Task: estimate the PBEsol+SOC result for trigonal BaIrGeO6 (P312).
Answer: density of states N(E) averaged over approximately EF ± 0.2 eV 0.443 states/eV per atom, largest local magnetic moment (spin contribution) 0.678 μ_B and max. abs. orbital moment on a single atom 0.179 μ_B

Q: What does r2SCAN give for orthorhombic In6P4SbAs (C222)?
A: The calculated min. direct gap is 0.469 eV.

Q: What does PBEsol give for tetragonal Zr4N2O5 (I4cm) (remark: without LO-TO splitting)?
A: The highest Γ-point phonon frequency is 753 1/cm.

Task: estimate the HSE12s result for tetragonal MgSc2Ir (P4/mmm) (-0.5% (110) biaxial strain).
Answer: density of states N(E) averaged over approximately EF ± 0.2 eV 0.359 states/eV per atom and average vF 6.630 10⁵ m/s

Q: What does HSE06 give for orthorhombic YAl2GaN4 (Cmmm) (using the ScAl2GaN4 cell parameters)?
A: The nearest-neighbor distance averaged over all atoms is 2.061 Å and the Y-site bond length averaged over the 6 nearest neighbours is 2.196 Å.

Task: estimate the LDA result for inverse perovskite Ti3InN (under uniaxial strain of -0.8% in the [001] direction).
Answer: strain energy per atom -0.123 meV/atom and uniaxial stress (tension positive) -0.246 GPa

Task: estimate the PBEsol result for AuSn2Sb3 (Cm).
Answer: mean atomic volume 33.3 Å3/atom

When unstrained DyAgCu4 (AuBe5 type, F-43m) is measured, the saturation moment per atom is 1.47 μB (polycrystal, 4.2 K, extrapolated to infinite field, Faraday magnetization).
Q: What does PBEsol give for cubic DyAgCu4 (F-43m) (+2% (111) biaxial strain) (remark: doubtful: the run may have ended in a false, metastable or unconverged electronic or spin state)?
A: The magnetic moment is 0.80 Bohr magnetons per atom.

Q: What does r2SCAN give for rhombohedral WTa2Si2C5 (R3m) (using the WTi2Si2C5 cell parameters)?
A: The nearest-neighbor distance averaged over all atoms is 1.949 Å and the Ta-site bond length averaged over the 4 nearest neighbours is 2.044 Å.

As measured, unstrained Ti3Al (DO19, P63/mmc) has a = 5.77, c = 4.64 Å. As measured, unstrained Ti3Al (P63/mmc) has a density of 4.2 g/cm³.
Task: estimate the r2SCAN result for alpha2-Ti3Al (-1.2% (10-10) biaxial strain).
Answer: unit-cell edge length c 4.575 Å, theoretical density 4.340 g/cc, nearest-neighbor distance averaged over all atoms 2.794 Å, shortest Al–neighbor distance in the first coordination shell 2.794 Å, maximum first-shell bond length around aluminum 2.894 Å and lattice strain perpendicular to the (10-10) planes 0.991 %

Q: What does HSEsol give for triclinic Ba8Cu3Pd3Zn2 (P1)?
A: The density of states N(E) averaged over approximately EF ± 0.4 eV is 0.580 states/eV per atom.

Q: What does GAM give for monoclinic C2Cl3N (P21/c) (under 1.5 GPa)?
A: The directionally averaged hole effective mass (harmonic mean) is 3.086 m_0.

Task: estimate the PBEsol result for rhombohedral In4AuSb5 (R-3m).
Answer: ΔEf -0.01 eV atom⁻¹

Task: estimate the LDA result for MnFe2Si (Fm-3m).
Answer: calculated energy gap 0.00 eV

Task: estimate the mBEEF result for V3Pd2Pt (P4/mmm) (+2.4% uniaxial strain along [110]) (remark: doubtful: the reference from which the result counts may be unsound).
Answer: strain energy per atom 0.647 meV/atom and uniaxial stress (tension positive) 3.525 GPa

Q: What does LDA give for cubic LuRuZn4 (F-43m)?
A: The density of states N(E) averaged over approximately EF ± 0.2 eV is 0.635 states/eV per atom.